Computed values

Task: estimate the DFT-HSE06 result for the Sr_Zr-Cl_O complex in monoclinic ZrO2 (space group P21/c, monoclinic) (charge -2, spin 1/2, on the O site with 3 Zr at a mean 2.09 Å, about C1 symmetry, nucleus: Zr with 7 O at 2.06 to 2.30 Å, 3.09 Å from the atom with the most spin) (remark: hardly checked against measurements for such a metal; much of the isotropic part may be the PAW potential's error; the isotropic part is numerically unsure by about 3 MHz; the orbital term is left out, and may be large; the isotropic part lacks core polarization).
Answer: ⁹¹Zr isotropic hyperfine coupling constant 31.6 MHz